Simulation summary

r²SCAN predicts that CdMnP [P4/nmm] has a ΔH<sub>f</sub> of -0.24 eV/atom.
HSE06 gives Cr<sub>5</sub>Ta [P6/mmm] a G<sub>Hill</sub> of 52.77 GPa, a polycrystalline Young's modulus (Hill) of 148.2 GPa, a ν<sub>VRH</sub> of 0.405, an aggregate compressional wave velocity V<sub>P</sub> of 5.889 km/s, an isotropic aggregate V<sub>S</sub> of 2.356 km/s and a Debye temperature Θ<sub>D</sub> from the average sound velocity of 339.3 K.